compound	case	theory	remark	result
amorphous In-Zn mixed oxide with a molar In-to-Zn ratio of 1:5	Zn atom (bonded to 5 O; 3.97 Å from the defect) at an O vacancy holding two H (charge +2; as one H on metal and a hydroxyl; the missing O was bonded to 2 In and 2 Zn; nearest metals Zn at 1.8 Å, In at 2.4 Å, In at 2.4 Å, Zn at 2.8 Å and Zn at 3.6 Å)	HSE06 on r²SCAN geometries	such values missed their lab check; a learned potential made the glass	quadrupole coupling C_Q of ⁶⁷Zn 6.1 MHz
a-In–Ga–Zn–O with cation ratio In:Ga:Zn = 1:3:6	Zn atom (bonded to 4 O; 2.96 Å from the defect) at an O vacancy (charge +2; the missing O was bonded to 4 Zn; nearest metals Zn at 2.4 Å, Zn at 2.8 Å, Zn at 3.0 Å, Zn at 3.1 Å and Ga at 3.6 Å)	HSE06 on r²SCAN geometries	such values missed their lab check; a learned potential made the glass; includes a lasting rearrangement of the glass	quadrupole coupling C_Q of ⁶⁷Zn -23.8 MHz
a-In–Ga–Zn–O with cation ratio In:Ga:Zn = 2:1:2	Zn atom (bonded to 4 O at 1.90 to 2.05 Å), melt-quench model no. 7, without defects	r²SCAN with semicore states	such values missed their lab check; a learned potential made the glass; the sign means little, as η is near 1	quadrupole coupling C_Q of ⁶⁷Zn -19.4 MHz
amorphous In-Zn mixed oxide with a molar In-to-Zn ratio of 1:2	Zn atom (bonded to 4 O; 3.72 Å from the defect) at an O vacancy with two H 4.3 Å away (charge 0; as two H on metals; the missing O was bonded to 4 In; the metals nearest to the vacant site are In at 2.2 Å, In at 2.7 Å, In at 2.7 Å, In at 2.9 Å and Zn at 3.0 Å)	r2SCAN meta-GGA	such values missed their lab check; a learned potential made the glass; includes a lasting rearrangement of the glass	quadrupole coupling C_Q of ⁶⁷Zn 10.9 MHz; field-gradient asymmetry η 0.40
amorphous In-Zn oxide (In:Zn = 5:1)	Zn atom (bonded to 4 O; 2.97 Å from the defect) at an O vacancy holding two H (charge 0; as two H on metals; the missing O was bonded to 2 In and 1 Zn; nearest metals Zn at 2.0 Å, In at 2.2 Å, In at 2.5 Å, Zn at 2.7 Å and In at 3.5 Å)	HSE06 on r²SCAN geometries	such values missed their lab check; a learned potential made the glass; includes a lasting rearrangement of the glass	quadrupole coupling C_Q of ⁶⁷Zn -21.2 MHz
amorphous Ga-Zn oxide (Ga:Zn = 1:5)	Zn atom (bonded to 4 O; 2.84 Å from the defect) at an O vacancy holding one H (charge +1; as H on metal; the missing O was bonded to 1 Ga and 2 Zn; nearest metals Zn at 1.7 Å, Zn at 1.9 Å, Ga at 2.4 Å, Zn at 2.8 Å and Zn at 2.8 Å)	r2SCAN meta-GGA	such values missed their lab check; a learned potential made the glass	quadrupole coupling C_Q of ⁶⁷Zn 20.5 MHz; field-gradient asymmetry η 0.26
a-In–Ga–Zn–O with cation ratio In:Ga:Zn = 1:4:1	Zn atom (bonded to 4 O; to 5 O without the defect; 3.76 Å from the defect) at interstitial H (charge -1; as a hydroxyl; nearest metals In at 2.4 Å, Ga at 2.5 Å, Ga at 2.7 Å, In at 2.8 Å and In at 2.8 Å)	HSE06 on r²SCAN geometries	such values missed their lab check; a learned potential made the glass; metals trap two of the electrons, and in HSE06 such forms are almost never as stable as charge +1; includes a lasting rearrangement of the glass	quadrupole coupling C_Q of ⁶⁷Zn 13.3 MHz
amorphous Ga-Zn oxide (Ga:Zn = 2:1)	Zn atom (bonded to 4 O; 3.91 Å from the defect) at an O vacancy holding one H (charge +1; as H on metal; the missing O was bonded to 2 Ga and 1 Zn; nearest metals Ga at 2.1 Å, Zn at 2.4 Å, Ga at 2.5 Å, Ga at 2.6 Å and Zn at 3.2 Å)	r2SCAN meta-GGA	such values missed their lab check; a learned potential made the glass	quadrupole coupling C_Q of ⁶⁷Zn 23.5 MHz; field-gradient asymmetry η 0.54
amorphous In-Ga-Zn oxide (In:Ga:Zn = 2:1:3)	Zn atom (bonded to 5 O; 3.51 Å from the defect) at an O vacancy (charge 0; the missing O was bonded to 2 In and 1 Zn; nearest metals In at 1.7 Å, In at 2.2 Å, Zn at 2.4 Å, In at 3.0 Å and In at 3.1 Å)	HSE06 on r²SCAN geometries	such values missed their lab check; a learned potential made the glass	quadrupole coupling C_Q of ⁶⁷Zn 7.4 MHz
amorphous Ga-Zn mixed oxide with a molar Ga-to-Zn ratio of 1:2	Zn atom (bonded to 4 O; 3.78 Å from the defect) at an O vacancy (charge +2; the missing O was bonded to 2 Ga and 1 Zn; nearest metals Zn at 2.8 Å, Ga at 2.9 Å, Ga at 3.0 Å, Zn at 3.0 Å and Ga at 3.3 Å)	LAK on r²SCAN geometries	such values missed their lab check; a learned potential made the glass; includes a lasting rearrangement of the glass	quadrupole coupling C_Q of ⁶⁷Zn 27.1 MHz
amorphous In-Ga-Zn oxide (In:Ga:Zn = 3:2:1)	Zn atom (bonded to 4 O at 1.89 to 2.14 Å), defect-free, quenched sample 3	r²SCAN with semicore states	such values missed their lab check; a learned potential made the glass	quadrupole coupling C_Q of ⁶⁷Zn 28.7 MHz
amorphous In-Ga-Zn oxide (In:Ga:Zn = 1:1:4)	Zn atom (bonded to 4 O; 3.38 Å from the defect) at an O vacancy holding one H (charge -1; as H on metal; the missing O was bonded to 1 Ga and 2 Zn; nearest metals Zn at 1.4 Å, Ga at 1.8 Å, Zn at 2.0 Å, Zn at 3.4 Å and In at 3.6 Å)	HSE06 on r²SCAN geometries	such values missed their lab check; a learned potential made the glass; it may ionize in a larger cell; metals trap two of the electrons, and in HSE06 such forms are almost never as stable as charge +1; the sign means little, as η is near 1	quadrupole coupling C_Q of ⁶⁷Zn -15.0 MHz
amorphous In-Zn mixed oxide with a molar In-to-Zn ratio of 1:1	Zn atom (bonded to 4 O; 3.16 Å from the defect) at interstitial H (charge -1; as H on metal; nearest metals In at 1.8 Å, In at 1.9 Å, Zn at 2.9 Å, Zn at 3.0 Å and Zn at 3.2 Å)	r2SCAN meta-GGA	such values missed their lab check; a learned potential made the glass; usually not the lowest form at this charge; the sign means little, as η is near 1	quadrupole coupling C_Q of ⁶⁷Zn -24.2 MHz; field-gradient asymmetry η 0.99
a-In–Ga–Zn–O with cation ratio In:Ga:Zn = 5:1:6	Zn atom (bonded to 4 O; 2.83 Å from the defect) at an O vacancy (charge 0; the missing O was bonded to 1 In and 2 Zn; nearest metals In at 1.3 Å, Zn at 1.7 Å, Zn at 2.7 Å, Zn at 2.8 Å and Zn at 3.2 Å)	HSE06 on r²SCAN geometries	such values missed their lab check; a learned potential made the glass; includes a lasting rearrangement of the glass	quadrupole coupling C_Q of ⁶⁷Zn 24.3 MHz
amorphous In-Ga-Zn oxide (In:Ga:Zn = 1:2:1)	Zn atom (bonded to 4 O; 3.12 Å from the defect) at an O vacancy holding two H (charge +2; as one H on metal and a hydroxyl; the missing O was bonded to 2 Ga and 1 Zn; nearest metals Ga at 1.7 Å, Zn at 2.1 Å, Ga at 2.9 Å, Ga at 3.1 Å and Zn at 3.3 Å)	HSE06 on r²SCAN geometries	such values missed their lab check; a learned potential made the glass; includes a lasting rearrangement of the glass	quadrupole coupling C_Q of ⁶⁷Zn 44.0 MHz
a-In–Ga–Zn–O with cation ratio In:Ga:Zn = 1:1:2	Zn atom (bonded to 3 O; to 4 O without the defect; 2.27 Å from the defect) at an O vacancy (charge +2; the missing O was bonded to 1 Ga and 3 Zn; nearest metals Zn at 2.2 Å, Zn at 2.3 Å, Zn at 2.3 Å, Ga at 2.7 Å and Zn at 3.2 Å)	LAK on r²SCAN geometries	such values missed their lab check; a learned potential made the glass	quadrupole coupling C_Q of ⁶⁷Zn 50.1 MHz
a-In–Ga–Zn–O with cation ratio In:Ga:Zn = 5:1:3	Zn atom (bonded to 4 O; 3.71 Å from the defect) at an O vacancy with one H 2.4 Å away (charge -1; as H on metal; the missing O was bonded to 2 In, 1 Ga and 1 Zn; the metals nearest to the vacant site are In at 1.5 Å, In at 1.8 Å, Zn at 2.6 Å, Ga at 2.9 Å and Zn at 3.7 Å)	HSE06 on r²SCAN geometries	such values missed their lab check; a learned potential made the glass; it may ionize in a larger cell; metals trap two of the electrons, and in HSE06 such forms are almost never as stable as charge +1	quadrupole coupling C_Q of ⁶⁷Zn -13.1 MHz
amorphous In-Zn mixed oxide with a molar In-to-Zn ratio of 1:3	Zn atom (neighbours O at 1.80, 1.86 and 2.05 Å; nearest metal Zn at 3.01 Å; 2.32 Å from the defect) at an O vacancy (charge +2; the missing O was bonded to 1 In and 3 Zn; nearest metals Zn at 2.3 Å, Zn at 2.3 Å, Zn at 2.5 Å, In at 2.5 Å and Zn at 3.1 Å)	LAK on r²SCAN geometries	such values missed their lab check; a learned potential made the glass; includes a lasting rearrangement of the glass; the sign means little, as η is near 1	quadrupole coupling C_Q of ⁶⁷Zn 50.3 MHz; field-gradient asymmetry η 0.91
InGaZnO₄ with an amorphous structure	Zn atom (bonded to 4 O; to 5 O without the defect; 2.41 Å from the defect) at an O vacancy with one H 2.3 Å away (charge +1; as H on metal; the missing O was bonded to 1 In, 1 Ga and 2 Zn; the metals nearest to the vacant site are Ga at 2.0 Å, Zn at 2.2 Å, Zn at 2.4 Å, In at 3.0 Å and Ga at 3.1 Å)	LAK on r²SCAN geometries	such values missed their lab check; a learned potential made the glass	quadrupole coupling C_Q of ⁶⁷Zn 28.5 MHz
amorphous In-Ga-Zn oxide (In:Ga:Zn = 1:3:2)	Zn atom (bonded to 4 O; 3.67 Å from the defect) at interstitial H (charge +1; as a hydroxyl; nearest metals Zn at 2.5 Å, Zn at 2.5 Å, In at 2.6 Å, In at 2.7 Å and In at 2.8 Å)	LAK on r²SCAN geometries	such values missed their lab check; a learned potential made the glass	quadrupole coupling C_Q of ⁶⁷Zn 23.7 MHz
amorphous Ga-Zn mixed oxide with a molar Ga-to-Zn ratio of 1:1	Zn atom (bonded to 3 O and 1 H; to 3 O without the defect; 1.71 Å from the defect) at interstitial H (charge -1; as H on metal; nearest metals Zn at 1.7 Å, Zn at 1.7 Å, Zn at 2.8 Å, Zn at 3.1 Å and Ga at 3.2 Å)	LAK on r²SCAN geometries	such values missed their lab check; a learned potential made the glass; usually not the lowest form at this charge	quadrupole coupling C_Q of ⁶⁷Zn 32.8 MHz
a-In–Ga–Zn–O with cation ratio In:Ga:Zn = 4:2:3	Zn atom (bonded to 5 O; to 4 O without the defect; 3.23 Å from the defect) at an O vacancy holding one H (charge -1; as H on metal; the missing O was bonded to 1 In, 1 Ga and 2 Zn; nearest metals Zn at 1.6 Å, Ga at 1.7 Å, Zn at 2.0 Å, In at 2.6 Å and Zn at 3.2 Å)	LAK on r²SCAN geometries	such values missed their lab check; a learned potential made the glass; it may ionize in a larger cell; metals trap two of the electrons, and in HSE06 such forms are almost never as stable as charge +1	quadrupole coupling C_Q of ⁶⁷Zn 38.5 MHz
a-In–Ga–Zn–O with cation ratio In:Ga:Zn = 4:1:1	Zn atom (bonded to 4 O; 3.94 Å from the defect) at an O vacancy (charge +2; the missing O was bonded to 2 In and 1 Ga; nearest metals In at 2.5 Å, Ga at 2.6 Å, In at 2.6 Å, In at 3.2 Å and In at 3.5 Å)	r2SCAN meta-GGA	such values missed their lab check; a learned potential made the glass	quadrupole coupling C_Q of ⁶⁷Zn 7.7 MHz; field-gradient asymmetry η 0.46
a-In–Ga–Zn–O with cation ratio In:Ga:Zn = 10:1:1	Zn atom (bonded to 4 O and 1 H; to 4 O without the defect; 1.87 Å from the defect) at an O vacancy holding one H (charge +1; as H on metal; the missing O was bonded to 2 Ga and 1 Zn; nearest metals Ga at 1.8 Å, Zn at 1.9 Å, Ga at 2.8 Å, Ga at 3.2 Å and In at 3.5 Å)	r2SCAN meta-GGA	such values missed their lab check; a learned potential made the glass	quadrupole coupling C_Q of ⁶⁷Zn -15.6 MHz; field-gradient asymmetry η 0.68